a-InGaZnO (In:Ga:Zn = 4:1:1), O atom (bonded to 2 In and 1 Ga; 3.85 Å from the defect) at an O vacancy (charge +2; the missing O was bonded to 4 In; nearest metals In at 2.0 Å, In at 2.6 Å, In at 2.6 Å, In at 2.7 Å and In at 3.6 Å)
functional: LAK on r²SCAN geometries
remark: such values missed their lab check; a learned potential made the glass; includes a lasting rearrangement of the glass
¹⁷O quadrupole coupling constant (C_Q): 5.52 MHz

H-terminated Si(100)-(2×1) (one H per dimer atom), band of the C-C stretch of CH bonded to two C and Hf (mixed with the bend of CH bonded to two C and Hf; C-C stretch of CH3 bonded to C; the highest in wavenumber of 3 such; 2 modes per cell) at the reacting site after the step Si-H* + Hf(MeCp)2Me(OMe) → Si-Hf(MeCp)2(OMe)* + CH4, 1.2 nm² cell
functional: PBEsol
remark: not checked against measurements; the product may have lower forms
IR intensity per cell with the field normal to the surface: 7.8 km/mol

capacitor at V = 0 (film: wurtzite Al<sub>0.67</sub>Sc<sub>0.33</sub>N (0001), both electrodes: TaN (111) with Ta termination), 8 cation planes thick, ordered alloy with zigzag chains of the rarer cation, rock-salt TaN strained to fit the film, abrupt single-domain model, polarized from bottom to top, with one N vacancy in the outermost layer at the bottom interface, one per 55 Å², neutral cell
functional: r²SCAN+rVV10
remark: not checked against measurements; the electrode is strained by up to 5.4%; an electrode reconstructed
shortest vacancy–Ta distance after geometry optimization: 1.97 angstrom
shortest vacancy–Sc distance after geometry optimization: 2.04 angstrom
shortest vacancy–N distance after geometry optimization: 2.84 angstrom
shortest vacancy–Al distance after geometry optimization: 1.78 angstrom

baddeleyite-type HfO<sub>2</sub>, H interstitial defect adjacent to substitutional In on the Hf site, net spin 1 μB at charge -1 and 0 μB at charge -2, in a metastable form at charge -2
functional: r2SCAN
remark: one charge is never the lowest (negative U); the pair isn't bound at some charges; one charge would lose its carrier to a band; the host also self-traps holes; such energies were too low in their lab check
vertical emission energy for radiative capture of a hole by the defect in charge state -2: 4.31 eV

amorphous ternary oxide containing indium and gallium in a mole ratio of 1 to 5, O atom (bonded to 3 Ga; 3.00 Å from the defect) at an O vacancy (charge 0; the missing O was bonded to 1 In and 2 Ga; nearest metals In at 1.8 Å, Ga at 1.8 Å, Ga at 3.0 Å, Ga at 3.1 Å and Ga at 3.5 Å)
functional: r2SCAN
remark: such values missed their lab check; a learned potential made the glass
¹⁷O quadrupole coupling constant (C_Q): 4.27 MHz
asymmetry parameter η of the electric field gradient tensor: 0.71

gaseous Re(SiCl3)F5
functional: ωB97X-D3(BJ)
dipole moment μ: 1.19 D

gas-phase ion-pair formation e⁻ + MnCp(CO)(PF3) → MnCp(PF3)⁻ + CO⁺ + e⁻
functional: r²SCAN-D4//ωB97X-D3(BJ)
remark: not checked against measurements; a ground state's spin is unsure
0 K thermochemical threshold energy: 14.41 eV

BAs (F-43m) with O on 3.12% of the As sites (1.1×10²¹ cm⁻³), periodic array of neutral dopants, at the undoped r2SCAN lattice, site symmetry mm2, no spin-orbit coupling
functional: LAK on r²SCAN geometries
remark: not checked against measurements; another form is close in energy, and other methods may prefer it
ΔE on doping, lowest split VBM level (majority spin): -0.294 eV
majority-spin spectral weight of the lowest VBM sublevel: 9 %
doping-induced shift of the second-lowest level of the split valence band edge (majority spin): -0.182 eV
spectral weight of the second-lowest majority-spin level derived from the valence-band edge: 51 %
majority-spin shift on doping of the third-lowest sublevel of the split valence band edge: 0.178 eV
SW of the third-lowest valence-band-edge sublevel, majority spin: 22 %

monoclinic ZrO2 in P21/c, C on O's site next to Si on Zr's site, in its lowest form at each charge
functional: r2SCAN
remark: its two charges lie on unlike sites or axes; not checked against measurements
(2−/2+) transition level above the valence band: 2.67 eV
dε(+2/-2)/dP, referenced to the VBM: 24 meV/GPa
pressure coefficient of E<sub>C</sub> − ε(+2/-2): -23 meV/GPa

uncovered (111) face of iridium, surface Ir atom (bonded to 9 Ir, and to Zr of the adsorbate; level with the adsorbate-free surface's top heavy atom; one of 2 alike) beside intact adsorbed Zr(NEtMe)4, coverage 0.63 per nm²
functional: RPBE ΔSCF on r²SCAN+rVV10 geometries
remark: its lab check passed, but had no case like this
Ir 4f7/2 core-level binding energy (CLBE, Fermi-level reference, aligned to one measured peak): 60.28 eV
E<sub>B</sub>(Ir 4f7/2) − E<sub>B</sub>(substrate Ir 4f7/2): -0.53 eV

aqueous oxidation of the Si-Ge bond of Si(OH)2-Ge on an edge of a ten-atom cage cut from silicon and capped with H, as on a (100) face, with Si elsewhere (a cluster model of SiGe) by HO2⁻, 3 further explicit waters, etchant at 1 mol/L, multistep oxidation
functional: ωB97M-V/SMD//B3LYP-D4
remark: this method missed its lab check
G(reactant complex) − G(separated reactants) at 25 °C: -21.8 kJ mol⁻¹
ΔG‡(TS1) vs. separated reactants (Si–O formation, 25 °C): 18.6 kJ mol⁻¹
ΔG(separated reactants → intermediate adduct) at 25 °C: -15.6 kJ mol⁻¹
free energy of the second transition state (formation of the Ge-O bond, cleavage of the Si-Ge and O-O bonds and hydrogen transfer) with respect to the isolated reactants at 25 °C: 3.4 kJ mol⁻¹
G<sub>rel</sub> of the product complex (25 °C, reference: infinitely separated reactants): -458.8 kJ mol⁻¹

rutile GeO<sub>2</sub>, substitutional Ga on the Ge site, charge 0, spin 1/2, about Cs symmetry, nucleus: O with 2 Ge at 1.97 to 2.00 Å and 1 Ga at 2.06 Å, with the most spin
functional: HSE06
principal component of A(¹⁷O) with the smallest absolute value: 67.3 MHz
oxygen-17 hyperfine interaction tensor eigenvalue with the middle absolute value: 68.7 MHz
largest-magnitude principal value of the ¹⁷O hyperfine tensor: -301 MHz
core-polarization contribution to the ¹⁷O isotropic hyperfine coupling constant: 105 MHz